Al5 Co1 Ir4 in P4/mmm, tetragonal by DFT-r2SCAN → softest optical mode frequency at q = 0 (negative if unstable) 67.85 cm-1
As2 Mg1 Zr2 in P4/mbm, tetragonal by DFT-PBEsol → softest optical mode frequency at q = 0 (negative if unstable) 69.10 cm-1
Ag2 Ge1 S1 Se2 in Cmc21, orthorhombic by PET-OMat-S (machine-learned potential) → softest optical mode frequency at q = 0 (negative if unstable) 21.21 cm-1
Al1 Mg3 Y3 Zn2 in P-62m, hexagonal by PET-OMat-S (machine-learned potential) (remark: doubtful: it relaxed to a cell whose proportions differ from the given one's by over 8%) → softest optical mode frequency at q = 0 (negative if unstable) 101.3 cm-1
Li2TlAsS4 in I-42m by DFT-PBEsol → softest optical mode frequency at q = 0 (negative if unstable) 49.64 cm-1
Ge2 La2 Pd1 in C2/m, monoclinic by PET-OMAD-S (machine-learned potential) → softest optical mode frequency at q = 0 (negative if unstable) 49.26 cm-1
In2Cu2Sn in C2/c by DFT-PBEsol → softest optical mode frequency at q = 0 (negative if unstable) 34.86 cm-1
F1 La2 N1 Se1 in C2/m, monoclinic by PET-MAD-S 1.6 (machine-learned potential) → softest optical mode frequency at q = 0 (negative if unstable) 61.32 cm-1
Hg3 S1 Se2 in Cc, monoclinic by PET-OMat-S (machine-learned potential) → softest optical mode frequency at q = 0 (negative if unstable) 22.82 cm-1
Ga3 Mn2 Ti1 in Cmmm, orthorhombic by DFT-r2SCAN (remark: doubtful) → softest optical mode frequency at q = 0 (negative if unstable) 142.7 cm-1
Ta8 V1 in I4/mmm, tetragonal by DFT-PBEsol → softest optical mode frequency at q = 0 (negative if unstable) 78.28 cm-1
Au2 Ba1 S4 Sn1 in I222, orthorhombic by SevenNet-l3i5 (machine-learned potential) → softest optical mode frequency at q = 0 (negative if unstable) 30.68 cm-1